Crystal  Symmetry  System  Theory  S (p = 10¹⁹ cm⁻³, T = 900 K, constant τ) [μV/K]  Transport effective mass at a hole density of 10¹⁹ cm⁻³ and 900 K [m_e]  Complexity factor at 900 K under 10¹⁹ cm⁻³ hole doping  (S²σ)_max for hole doping (CRTA, τ = 10 fs, T = 900 K) [μW/(cm K²)]  Peak thermoelectric power factor (PF) for holes along the most favourable axis at 900 K with a constant relaxation time of 10 fs [μW/(cm K²)]  Best-to-worst-axis S²σ ratio at 900 K, at the hole concentration that maximizes the best-axis S²σ
Cu2Ga2TeS3  C2  temperature: 900, bands: hse06, doping: 19  Boltzmann transport at a constant relaxation time (r2SCAN's bands fitted to HSE06's, with spin-orbit coupling)  531  1.03  2.9  68.1  76.2  1.3
AgGaTe2  I-42d  temperature: 900, bands: hse06, doping: 19  Boltzmann transport at a constant relaxation time (r2SCAN's bands fitted to HSE06's, with spin-orbit coupling)  399  0.54  1.6  28.8  32.6  1.3
ZnWO4  P2/c  temperature: 900, bands: hse06, doping: 19  Boltzmann transport at a constant relaxation time (r2SCAN's bands fitted to HSE06's, with spin-orbit coupling)  649  4.10  1.4  41.6  48.9  1.6
Cd$_4$BeTe$_5$  I$\bar{4}$  temperature: 900, bands: hse06, doping: 19  Boltzmann transport at a constant relaxation time (r2SCAN's bands fitted to HSE06's, with spin-orbit coupling)  421  0.61  1.7  29.4  29.8  1.0
Mg3ZnSe4  Pmn21  temperature: 900, bands: hse06, doping: 19  Boltzmann transport at a constant relaxation time (r2SCAN's bands fitted to HSE06's, with spin-orbit coupling)  510  1.53  1.2  29.6  38.4  1.7
CsZnAuSe$_2$  Cmme  temperature: 900, bands: hse06, doping: 19  Boltzmann transport at a constant relaxation time (r2SCAN's bands fitted to HSE06's, with spin-orbit coupling)  476  0.83  2.1  33.3  81.6  8.8